First-principles data

We ran r2SCAN+rVV10 on a polar o-phase (Pca21) Hf0.5Zr0.5O2 (111) film with 8 layers of metal ions and vacuum on both sides (polar axis c, Hf and Zr in alternate planes, with 1 × (OH⁻ added on the positive face and H⁺ added on the negative face) per 45 Å² cell) (remark: not checked against measurements; sensitive to the arrangement of H) and found that its vacuum level difference between the polar faces (positive minus negative) is 0.79 eV and its ionization energy shift with respect to the bare film (referenced to the bulk band edge, average of both faces) is -0.62 eV.

When a polar o-phase (Pca21) HfO2 (101) film with 8 layers of metal ions and vacuum on both sides (polar axis c, with 4 H2O taken up on each face and 1 × (H⁺ taken off on the positive face and H⁺ added on the negative face) per 36 Å² cell) is calculated with r2SCAN on r2SCAN+rVV10 geometries (remark: not checked against measurements; some molecules are loosely bound and turn easily; sensitive to the arrangement of H), the vacuum level difference between the polar faces (positive minus negative) is 1.60 eV.

We ran PBEsol on r2SCAN+rVV10 geometries on a polar o-phase (Pca21) ZrO2 (111) film with 3 layers of metal ions and vacuum on both sides (polar axis c, with 4 H2O taken up on each face per 46 Å² cell) (remark: not checked against measurements; some molecules are loosely bound and turn easily; sensitive to the arrangement of H) and found that its vacuum level difference between the polar faces (positive minus negative) is -0.41 eV.

When an unsupported w-AlN(0001) film (P6_3mc, 7 cation layers) (2×2 cell, with 3 × (OH⁻ added on the positive face and H⁺ added on the negative face) per 33 Å² cell) is calculated with LDA on r2SCAN+rVV10 geometries (remark: not checked against measurements; sensitive to the arrangement of H), the vacuum level difference between the polar faces (positive minus negative) is 1.81 eV.